{"compound": "HfZrO₄", "space_group": "Pc, no. 7", "system": "nearest-neighbor La_Hf–Y_Hf pair, polar orthorhombic phase, Hf and Zr in alternate (001) planes, charge -1, spin 1/2, about C1 symmetry, nucleus: O with 1 O at 2.13 Å, 1 Hf at 2.19 Å, 2 Zr at 2.19 to 2.28 Å and 1 Y at 2.38 Å, 2.13 Å from the atom with the most spin", "method": "DD-PBE0 on HSE06 geometries", "remark": "this charge is never the stable one", "¹⁷O A_iso [MHz]": -64.8, "¹⁷O anisotropic hfi parameter (A∥ − a)/2 [MHz]": -61.8, "¹⁷O quadrupolar coupling constant C_Q [MHz]": -6.16, "site spin magnetisation (Voronoi-cell integration) [electrons]": 0.379}